{"compound": "one Fe atom on free-standing monolayer 1H-MoTe2 with O in place of one Te of the upper face", "system": "where it lands from above", "method": "r2SCAN+rVV10", "electrons lost by Fe according to Bader charge analysis [e]": 0.53, "Hirshfeld moment on Fe [μB]": 3.55, "total spin moment of the cell [μB]": 4, "nearest-neighbour Fe–O distance [Å]": 1.97, "nearest-neighbour Fe–Te distance [Å]": 2.63, "nearest-neighbour Fe–Mo distance [Å]": 2.66}
{"compound": "3-atom Bi cluster on the Co(0001) surface", "system": "lowest form found, unreacted with the surface", "method": "r2SCAN+rVV10", "remark": "this method missed its lab check; a larger cell may hold a lower, longer shape", "binding energy per atom relative to isolated adatoms (positive = bound) [eV]": 0.11, "detachment energy of one atom to an isolated adatom [eV]": 0.16, "binding energy per atom relative to free atoms (positive = bound) [eV]": 3.69}
{"compound": "bare W(110)", "system": "reaction MoOCl4 → MoOCl3* + Cl* at a full inhibitor layer of (dimethylamino)trimethylsilane (bound by SiMe3(NMe2) → SiC5H14N* + ½ H2; 2.0 per nm²), less one molecule per cell,, 1.48 nm² cell", "method": "r2SCAN+rVV10", "Bader charge on the reacting W atom in the transition state [e]": 0.20, "Bader charge on the reacting Mo atom in the transition state [e]": 1.19, "Bader charge on the reacting Cl atom in the transition state [e]": -0.63}
{"compound": "the bcc Mo(110) / fcc Rh(111) junction", "system": "listed from the bottom up, matched at 5:6 surface cells, strained by up to 2.2%, each crystal's close-packed rows turned from the last one's by 19°", "method": "r2SCAN + Landauer transport", "remark": "this method missed its lab check; an idealized interface; it has moments that may be an artifact", "Sharvin-corrected specific resistance [fΩ m²]": 1.10, "1 − T̄ for electrons incident from the lower Mo (T̄ = mean transmission probability) [%]": 49.2, "average electron reflection coefficient, incident from the top Rh [%]": 75.0, "Landauer conductance divided by cross-sectional area [×10¹⁵ S/m²]": 0.5653}
{"compound": "SiH3N(CH3)2* on Si-terminated Mo5Si3(110)", "method": "optB88-vdW//rev-vdW-DF2", "remark": "the same calculation in rev-vdW-DF2 missed its lab check; some starts fell apart, so it may be short-lived", "ΔE_ads (negative for stable adsorption) [eV]": -1.41, "ΔE_form (ref. CH4(g), NH3(g), SiH4(g), H2(g)) [eV]": 0.17}
{"compound": "MgIn3", "space_group": "Pm-3m, no. 221", "system": "r2SCAN structure", "method": "r2SCAN + Boltzmann transport with a constant mean free path", "remark": "this method missed its lab check; the mean Hall coefficient's sign depends on the scattering that is assumed; the bands' parts of the mean Hall coefficient nearly cancel, so unequal scattering could change even its sign", "295 K ordinary Hall coeff. (low field, − for electrons, + for holes) [×10⁻¹⁰ m³/C]": 0.151}
{"compound": "gaseous Al(CH2)(CH3)2", "method": "ωB97X-D3(BJ)", "μ [D]": 0.17}
{"compound": "bare Mo(110)", "system": "C atom (in C3H7Si; bonded to 2 H, C and Si) of reacted Si(nPr)Cl3 (split into C3H7Si (on Mo) and 3 × Cl (on Mo)), coverage 0.89 per nm²", "method": "r2SCAN ΔSCF on r2SCAN+rVV10 geometries", "remark": "its lab check passed, but had no case like this; other products may be lower", "C 1s binding energy (referenced to the Fermi level, calibrated to one measured line) [eV]": 283.82}